- ZrPtS2Se2 (space group P3m1, no. 156), Cl-on-S substitution (next to 3 Zr), 1 in 8: rev-vdW-DF2 mean density of states in a window of roughly ±0.4 eV centred on EF 0.210 states/eV per atom